Computed values

Q: What does DLPNO-CCSD(T)/CBS//B3LYP-D4 plus ωB97M-V/SMD solvation give for the aqueous cleavage of the Si-P bond of Si(OH)3-PH2 (a cluster model of phosphorus-doped silicon) by HF (3 further explicit waters, etchant at 1 mol/L, associative path) (remark: this method missed its lab check)?
A: The reactant-complex free energy at 25 °C, referenced to the free reactants is 23.3 kJ/mol, the G(TS1) − ΣG(isolated reactants) at 25 °C (Si–F bond formation and 2 H transfers) is 71.1 kJ/mol, the free energy of the adduct intermediate relative to the isolated reactants at 25 °C is 43.5 kJ/mol, the Gibbs free energy ΔG at 25 °C of the second transition state, in which the Si–P bond breaks and H is transferred, referenced to infinitely separated reactants is 59.4 kJ/mol and the Gibbs free energy of the product complex relative to the separated reactants at 25 °C is -93.9 kJ/mol.

Task: estimate the LC-ωPBE-D3(BJ)/SMD//B3LYP-D4 result for Si-N bond scission by aqueous HF in SiF3-N(SiH3)2 (a model cluster for Si3N4) (1 further explicit water, etchant at 1 mol/L, associative path) (remark: this method missed its lab check).
Answer: reactant-complex free energy at 25 °C, referenced to the free reactants 29.7 kJ/mol, relative Gibbs energy of TS1 (Si-F bond forming and H transfer, 25 °C, separated reactants taken as zero) 39.5 kJ/mol, Gibbs free energy of the first intermediate (adduct) relative to the separated reactants at 25 °C 33.0 kJ/mol, relative Gibbs energy of TS2 (hydrogen transfer, 25 °C, separated reactants as zero) 63.5 kJ/mol, free energy of intermediate 2 (an adduct) with respect to the isolated reactants at 25 °C -2.6 kJ/mol and Gibbs free energy of TS3 (Si-O bond formation) relative to the separated reactants at 25 °C 12.6 kJ/mol